First-principles data

formula & system & theory & remark & ⁷¹Ga C_Q [MHz] \\
\hline
amorphous InGaZnO$_{4}$ quenched at 3 K/ps & Ga atom (bonded to 4 O; 3.55 Å from the defect) (the lower in coupling of 2 such) at interstitial H (charge +1; as a hydroxyl; nearest metals Zn at 2.4 Å, In at 2.7 Å, Zn at 2.9 Å, Ga at 3.0 Å and Zn at 3.0 Å) & HSE06 on r²SCAN geometries & such values missed their lab check; a learned potential made the glass; includes a lasting rearrangement of the glass; the sign means little, as η is near 1 & -20.9 \\